r²SCAN on HSE06 geometries gives a pair made of a Zr substitutional on Al and a Hf substitutional on Al in wurtzite AlN (space group P6<sub>3</sub>mc, no. 186) (charge -1, spin 1/2, about Cs symmetry, nucleus: Al with 4 N at 1.87 to 1.89 Å, 2.82 Å from the atom with the most spin, mean of 2 alike) (remark: the isotropic part lacks core polarization) an isotropic component of the aluminum-27 hyperfine interaction of 0.60 MHz and an axial part b of the aluminum-27 hyperfine interaction (A∥ = A<sub>iso</sub> + 2b) of 2.40 MHz.